Computed values

anatase TiO<sub>2</sub>(101) after fluorination to 10.3 F nm⁻², reaction Ti* + 4 F* + SiI4(g) → Ti vacancy + TiF3I(g) + SiFI3(g) at a top Ti atom (originally bonded to 4 O and 2 F), 1.16 nm² cell
functional: r2SCAN+rVV10
remark: this method missed its lab check on which materials etch
overall ΔE per removed atom: 3.34 eV